| crystal | space group | system | method | remark | total magnetic moment per atom [μB per atom] |
|---|---|---|---|---|---|
| VSnS4 (vanadium tin sulfide) | C2/m | two-dimensional (2D) nanosheet, layer number N = 1 | HSE06+D3(BJ) | - | 0.17 |
| PrCd2 intermetallic | - | (10-10)-oriented slab, thickness ~9 Å, Pb replacing the outermost Cd atoms | PBEsol | - | 0.85 |
| Co3PtNi2 intermetallic | - | (100)-oriented slab, approximately 11 Å thick, indexed in the ordered unit cell, with Fe on the outermost Ni sites | HSE06 | - | 1.64 |
| RhCo2Pt intermetallic | - | (100)-oriented slab, with a thickness of about 7 Å | HSE06 | - | 1.49 |
| PrTeCl | P4/nmm | - | r2SCAN | - | 0.67 |
| Sn3VSSe7 | Cm | - | HSE03 | - | 0.08 |
| Mn3Cu4Ge2 | - | (10-10) film, about 12 Å thick (on the ordered crystal's own axes), with Au for the outermost Cu | HSE06 | - | 1.30 |
| CoAg2Cu3 intermetallic | P-3m1 | - | HSE06 | doubtful: the cells may be in different spin or electronic states, so their differences needn't come from the stated change | 0.32 |